{"formula": "bare Ru(0001)", "case": "band of the rock of CH3 bonded to Si (mixed with the rock of CH3 bonded to Ru and Si; the higher in wavenumber of 2 such; one mode per cell) at the reacting site before the step SiMe3* → SiMe2* + Me* (earlier: SiMe3(NMe2) dissociates at its bond to NMe2), 1.0 nm² cell", "xc": "rev-vdW-DF2", "remark": "not checked against measurements", "infrared intensity (per cell, field normal to the surface) [km/mol]": 0.0}
{"formula": "reaction Ir(hfac)(CO)2* → Ir(CO)2* + hfac* on Ir(111) precovered with 11.2 Al per nm²", "case": "1.61 nm² cell, hfac: hexafluoroacetylacetonate", "xc": "rev-vdW-DF2", "remark": "this method missed its lab check on clean surfaces' barriers; the surface itself rearranges; it may split as it lands; the search may have missed a lower arrangement of the layer; the saddle is mainly another motion than the bond's breaking; further bonds break past the saddle", "activation barrier from the adsorbed reactant [eV]": 0.19}
{"formula": "gaseous WH2F2", "case": "name: difluorodihydridotungsten", "xc": "G0W0@ωB97X-D3(BJ)//ωB97X-D3(BJ)", "remark": "not checked against measurements; a ground state's spin is unsure", "binding energy of occupied level 7 (counted from the highest, with levels of like energy grouped) [eV]": 15.4, "binding energy of occupied level 8 (counted from the highest, with levels of like energy grouped) [eV]": 15.7, "binding energy of occupied level 9 (counted from the highest, with levels of like energy grouped) [eV]": 16.1, "binding energy of occupied level 10 (counted from the highest, with levels of like energy grouped) [eV]": 16.5, "binding energy of occupied level 11 (counted from the highest, with levels of like energy grouped) [eV]": 16.9, "binding energy of occupied level 12 (counted from the highest, with levels of like energy grouped) [eV]": 36.5}
{"formula": "γ-InSe", "case": "C interstitial", "xc": "HSE06", "remark": "a lower state may be missing; a charge may not be stable; this method missed its lab check", "transition level above valence band (+1/0) [eV]": 0.04, "transition level below conduction band (+1/0) [eV]": 1.11}